HSE06 + SOC predicts that p-type carriers in TeO2 (P-1) has a Seebeck coefficient α for a doping density of 1e+18/cm³ at 600 K of 758 uV/K, a Seebeck coefficient α for a doping density of 1e+19/cm³ at 600 K of 559 uV/K, a Seebeck coefficient α for a doping density of 1e+20/cm³ at 600 K of 361 uV/K and a Seebeck coefficient α for a doping density of 1e+21/cm³ at 600 K of 160 uV/K.
r2SCAN gives Nd2O2Te (I4/mmm) (at 600 K) a lattice thermal conductivity (κ_l) along [100] of 4.2 W m⁻¹ K⁻¹, a κ_L along b of 4.2 W m⁻¹ K⁻¹ and a lattice thermal conductivity κ_l in the c direction of 1.5 W m⁻¹ K⁻¹.
HSE06 + SOC gives ordered W0.5Mo0.5Se1.5S0.5 (P-6m2) an intrinsic conductivity per unit relaxation time (σ/τ) at T = 600 K of 0.0019 ×10¹⁸ per Ω m s and an intrinsic conductivity per unit relaxation time (σ/τ) at T = 900 K of 0.040 ×10¹⁸ per Ω m s.
r2SCAN + SOC predicts that AlPSe2S2 (P222) has an intrinsic σ/τ along the a axis at 900 K of 9.4e-05 ×10¹⁸ per Ω m s, a σ_b/τ (undoped, 900 K) of 6.3e-05 ×10¹⁸ per Ω m s and a c-axis electrical conductivity per relaxation time σ/τ of the undoped material at 900 K of 1.1e-05 ×10¹⁸ per Ω m s.
r2SCAN + SOC gives electrons in the conduction band of SrScSi4N7 (P63mc) a max. power factor/τ (T = 300 K) of 20 ×10¹⁰ W/(m K² s), a max. power factor/τ (T = 600 K) of 49 ×10¹⁰ W/(m K² s) and a max. power factor/τ (T = 900 K) of 69 ×10¹⁰ W/(m K² s).
r2SCAN predicts that 3R-CaGe2 (R-3m) has a 1D u_rms(Ca) at 298 K of 0.096 angstrom and a 1D u_rms(Ge) at 298 K of 0.087 angstrom.
r2SCAN gives hexagonal Li2O2 (at 300 K) a κ_ph of 6.8 W m⁻¹ K⁻¹, a lattice thermal conductivity without isotope scattering of 6.8 W m⁻¹ K⁻¹, a lattice thermal conductivity at a grain size of 100 nm of 6.1 W m⁻¹ K⁻¹, a phonon thermal diffusivity D_ph of 1.8 mm²/s, a volumetric heat capacity at constant volume of 3.81 MJ/(m³ K) and a mode-heat-capacity-weighted average anharmonic linewidth as a percentage of frequency of 4.0.
r2SCAN+rVV10 predicts that CsPt2Se3 (R-3m) (at 600 K) has a median MFP of heat-carrying phonons of 10 nm, a median group velocity v_g of the heat carriers of 1.5 km s⁻¹ and a median lifetime of heat-carrying phonons of 6.8 ps.